trigonal La2Pd4InAl intermetallic (P-3m1, no. 164) was studied in r²SCAN, where its average Bader volume of La equals 22.1 Å³, its average Bader volume of Pd equals 23.5 Å³, its average Bader volume of In equals 20.6 Å³ and its average Bader volume of Al equals 13.4 Å³.